Simulation summary

formula	symmetry	system	theory	remark	conduction band minimum below the vacuum level [eV]
BaZnOS (barium zinc oxysulfide)	Pca21	(100) facet, 6.2 Å thick	HSEsol	-	1.57
Zr2TiGeO8	Cmmm	(100) surface, 9.9 Å film	DFT (LDA)	-	6.74
(11-20)-oriented KScSeTe surface	R3m	4.1 Å thick	DFT-r2SCAN	-	2.83
MgZn3S3Se	P3m1	(11-20) surface, 9.7 Å film	MS1	-	3.19
(110)-oriented Hg2SeTe surface	Pmn21	12.0 Å thick	optB88-vdW	doubtful: the cells may differ in a second way, such as a distortion that only some of them made, so their differences needn't come from the stated change	4.11
Ca2SnO4 (calcium orthostannate)	Pbam	(100) facet, 8.6 Å thick	SG4	-	3.58
(11-20)-oriented HgIn4As4Se surface	R3m	6.5 Å thick	DFT-PBEsol	-	4.47
Rb2OsO4	I-42m	(101) surface, 5.1 Å film	DFT-r2SCAN	-	2.14
(11-20)-oriented SrHOBr surface	P63mc	8.3 Å thick	DFT-r2SCAN	-	1.45
(100)-oriented CdC4N2H4Cl2 surface	C2/m	11.5 Å thick	DFT (LDA)	-	4.21
(100)-oriented CuGa2AsTe2 surface	I-4m2	4.2 Å thick	HSE12s	-	3.64
MgZn3O4	-	(100)-cut slab, approximately 11 Å thick	WC	-	3.32
(010)-oriented α-osmium tetraphosphide surface	-	14.0 Å thick	DFT-PBEsol	-	4.95
AsNbO4	P-1	isolated sheet, number of layers: 2	HSE06+D3	-	2.98
(100)-oriented In3Al2P4As surface	Imm2	8.1 Å thick	DFT-PBEsol	-	4.17
(100)-oriented RbKCaH4 surface	I4mm	8.8 Å thick	HSE12s	-	0.71
(100)-oriented Cd2Zn3S4Se surface	I-4m2	5.9 Å thick	N12	-	3.54
(100)-oriented Ga4AlP4As surface	I-4m2	7.8 Å thick	mBEEF	-	4.15
(010)-oriented Cs4RuO4 surface	C2/m	9.9 Å thick	DFT-HSE06	-	2.10
SnZnS2	-	Cu substituting for Zn in a sheet, 1 in 8	AM05	doubtful	5.55
(100)-oriented CdHg2Zn2Se5 surface	I-4m2	6.3 Å thick	r2SCAN+D4	-	4.21
LiSbO3 (lithium antimonate)	R-3c	(11-20) facet, 10.4 Å thick	revTPSS	-	5.93
CaCO3 (calcium carbonate)	P-1	(001) facet, 12.5 Å thick	DFT-HSE06	-	0.90
La2GeI2	P-3m1	sheet, 2 layers	PBEsol+D3	-	4.56
(100)-oriented MgZn2S2Te surface	Imm2	8.0 Å thick	DFT (LDA)	-	3.63
(001)-oriented MoGe2O6 surface	C2/c	10.6 Å thick	DFT-HSE06	-	4.64
(010)-oriented CaPb2Te3 surface	Immm	12.8 Å thick	DFT-r2SCAN	-	3.02
(11-20)-oriented CsRbY2Se4 surface	P-6m2	8.4 Å thick	N12-SX	-	1.55
(010)-oriented La2YScO6 surface	P21/c	8.9 Å thick	DFT-PBEsol	-	2.08
(110)-oriented Ge3C2 surface	Imm2	8.1 Å thick	DFT-r2SCAN	-	4.60
(100)-oriented BeHgS2 surface	Pmn21	3.7 Å thick	DFT (LDA)	-	3.91
Mg3N2 (magnesium nitride)	R-3c	(11-20) facet, 8.1 Å thick	DFT-r2SCAN	-	2.19